ωB97M-V//r2SCAN+rVV10 with a CCSD(T) cluster correction predicts that the reaction SiCl2(g) + Cl* → SiCl3* (insertion in a surface bond) at a surface Si atom on Cl-covered Si(001)-2×1, strained by +1.5% in its plane (2.44 nm² cell) (remark: not checked against measurements) has an activation barrier from the adsorbed state of 0.51 eV, a ΔE$_{TS}$ with reactants at infinite separation as reference of 0.22 eV, a reverse reaction barrier of 1.94 eV and an effective energy barrier (largest climb from any state to any later state on the path) of 0.51 eV.

HSE06-D3(BJ)//r2SCAN+rVV10 gives the reaction N-H* + MoO2(acac)2 → N-MoO2(acac)* + Hacac (MoO2(acac)2 = bis(acetylacetonato)dioxomolybdenum) at a full inhibitor layer of acetylacetone (enol) (bound by Hacac + NH2* → C5H7O2* + NH3; 3.4 per nm²), less one molecule per cell, on amorphous Si3N4 with 4.3 NH2 and 4.3 NH per nm² (1.16 nm² cell) (remark: not checked against measurements; crowded by its periodic images; its edge-sharing tetrahedra may be unusually reactive; one patch of a glass that a learned potential made; the slab has a lower form) an E$_a$ from the adsorbed state of 2.29 eV.

optB88-vdW//r2SCAN+rVV10 gives the reaction F* + SiMe3(NMe2) → NMe2* + SiMe3F (SiMe3(NMe2) = (dimethylamino)trimethylsilane) on TiN(111) surface with 1 ML of F at the lattice positions of the next N layer (0.93 nm² supercell) (remark: r2SCAN+rVV10 missed its lab check on barriers; a higher saddle may lie on the way; a structure isn't fully relaxed) an E$_a$ from the adsorbed state of 3.03 eV and a ΔE‡ relative to the separated reactants of 2.38 eV.

HSE06-D3(BJ)//r2SCAN+rVV10 predicts that the reaction O-SiMe3* + Al2Me6 → O-Al2Me5* + SiMe4 (inhibitor's displacement; following O-H* + SiMe3(NMe2) → O-SiMe3* + HNMe2; the grafted Si is bonded to one O of the surface) on α-cristobalite SiO2(101) with 4.9 single silanols per nm² (1.63 nm² cell) (remark: not checked against measurements; a higher saddle may lie on the way) has an activation barrier from the adsorbed state of 2.25 eV, a ΔE$_{TS}$ with reactants at infinite separation as reference of 1.37 eV, a ΔE‡_rev (adsorbed products) of 2.37 eV and an E$_a$,overall incl. desorption (largest energy increase from any state to a later one) of 2.25 eV.

r2SCAN+rVV10 predicts that the reaction PH3(g) → PH2* + H* (dissociative adsorption) at the two atoms of one dimer (bare Si and bare Si) on clean Si(001)-(2×1) with one subsurface Ge atom just below the reaction site (2.36 nm² surface cell) (remark: this method missed its lab check on barriers) has an activation barrier from the adsorbed state of 0.71 eV, a ΔE$_{TS}$ with reactants at infinite separation as reference of -0.60 eV and a reverse reaction barrier of 1.80 eV.

optB88-vdW//r2SCAN+rVV10 gives the reaction butanal → C4H7O* + H* (as an enolate) on a-HfO$_2$ with a surface OH coverage of 6.7 per nm² (1.19 nm² supercell) (remark: r2SCAN+rVV10 missed its lab check on barriers; one patch of a glass that a learned potential made) an E$_a$ from the adsorbed state of 0.95 eV and a ΔE‡ relative to the separated reactants of -0.28 eV.